Computed values

With PBE, we obtain for SrHg2Si2 (Imm2) (under -1.2% of biaxial strain in the (001) plane (on the ordered crystal's own axes)) an average DOS within approximately ±0.4 eV of the Fermi level of 0.307 states/eV per atom. With PBE, we obtain for a pyrite-type PdSb2(111) slab (11.2 Å film) an average DOS within approximately ±0.4 eV of the Fermi level of 0.446 states/eV per atom. Calculations on B(C) in antiperovskite MgCNi3 (1 in 8) with r²SCAN (remark: doubtful) yield an average DOS within approximately ±0.4 eV of the Fermi level of 0.643 states/eV per atom. With revTPSS, we obtain for Li2AgIn (F-43m) an average DOS within approximately ±0.4 eV of the Fermi level of 0.334 states/eV per atom. Calculations on FeNi3 (Fm-3m) with PBEsol yield an average DOS within approximately ±0.4 eV of the Fermi level of 1.379 states/eV per atom, a spin polarization near the Fermi level of -47.54 % and a largest single-site spin moment (m_max) of 2.774 μB. Experimentally, Fe0.25Ni0.75 (Pm-3m) has an ordered moment of 3.1 μB (single crystal, for Fe, 300 K, atomically ordered, neutron scattering). Calculations on Ga substituting for Ge (site 3 of 4) in Ge4Si3C (P3m1) (1 in 16) with AM05 yield an average DOS within approximately ±0.4 eV of the Fermi level of 0.125 states/eV per atom. With r²SCAN, we obtain for Cd(In) in In (I4/mmm) (1 in 27) an average DOS within approximately ±0.4 eV of the Fermi level of 0.419 states/eV per atom. Calculations on a neutral Nb vacancy in rock-salt NbC (Fm-3m) (32-atom cell) with SCAN yield an average DOS within approximately ±0.4 eV of the Fermi level of 0.332 states/eV per atom. With WC, we obtain for Re substituting for Nb (site 2 of 3) in WNb3 (Pmmm) (under -0.8% of biaxial strain in the (100) plane ({110} on the underlying cubic axes), 1 in 24) an average DOS within approximately ±0.4 eV of the Fermi level of 0.885 states/eV per atom. Calculations on Pd2Si (P31m) with LDA yield an average DOS within approximately ±0.4 eV of the Fermi level of 0.211 states/eV per atom. With WC, we obtain for BeTa3Ga (Cmmm) an average DOS within approximately ±0.4 eV of the Fermi level of 0.517 states/eV per atom. Calculations on a neutral Nb-on-Ta antisite (6-fold site) in HfTa2NbC3 (R3m) (28-atom cell) with PBE yield an average DOS within approximately ±0.4 eV of the Fermi level of 0.416 states/eV per atom. Calculations on NiZnS4 (P21/c) with WC yield an average DOS within approximately ±0.4 eV of the Fermi level of 0.480 states/eV per atom. With PBEsol, we obtain for hexagonal close-packed Zn an average DOS within approximately ±0.4 eV of the Fermi level of 0.207 states/eV per atom, a polarization-averaged intraband plasma energy of 9.260 eV, an ab-plane unscreened plasma frequency of 8.616 eV, a Drude ħω_p (c-axis component) of 10.43 eV, a ρ × λ (directional average) of 9.140 10⁻¹⁶ Ω m² and a product of resistivity and electron mean free path in the ab plane of 10.19 10⁻¹⁶ Ω m². Experimentally, it has a plasma energy of 10 eV and a plasma energy of 10.01 eV. Calculations on WMoGe2Si2 (P4mm) with r²SCAN yield an average DOS within approximately ±0.4 eV of the Fermi level of 0.146 states/eV per atom. Calculations on S(Cl) in a sheet of YCl (5.56% S) with LDA (remark: doubtful) yield an average DOS within approximately ±0.4 eV of the Fermi level of 1.089 states/eV per atom. Calculations on As substituting for Se in NbMoS2Se2 (P-6m2) (1 in 8) with PBE+D3(BJ) yield an average DOS within approximately ±0.4 eV of the Fermi level of 0.428 states/eV per atom. Calculations on a neutral Pt-on-Al antisite (13-fold site) in PtNi3Al4 (P4/mmm) (32-atom cell) with PBEsol yield an average DOS within approximately ±0.4 eV of the Fermi level of 0.450 states/eV per atom. Calculations on Ag(Pt) (next to 2 Au and 10 Pt) in Pt3Au (Cmmm) (16.7% Ag) with PBEsol yield an average DOS within approximately ±0.4 eV of the Fermi level of 0.845 states/eV per atom. Calculations on Bi(Nb) in BaNbS3 (P63/mmc) (1 in 6) with PBEsol (remark: doubtful: the average over energy may be far from the value at the Fermi level itself, and can even change the other way) yield an average DOS within approximately ±0.4 eV of the Fermi level of 0.163 states/eV per atom. Calculations on Fe6AlInC2 (Fm-3m) with RPBE yield an average DOS within approximately ±0.4 eV of the Fermi level of 0.927 states/eV per atom, a spin polarization near the Fermi level of -40.68 % and a largest single-site spin moment (m_max) of 1.119 μB. Calculations on Ru3Pt (Imm2) with r²SCAN yield an average DOS within approximately ±0.4 eV of the Fermi level of 1.062 states/eV per atom. Calculations on Ru(Al)⁰ in Ru3Cu3Al2 (R-3m) (32-atom cell) with LDA yield an average DOS within approximately ±0.4 eV of the Fermi level of 0.737 states/eV per atom. With PBEsol, we obtain for Fe(W) (site 2 of 2) in NbW2Mo2C5 (P3m1) (1 in 8) an average DOS within approximately ±0.4 eV of the Fermi level of 0.288 states/eV per atom.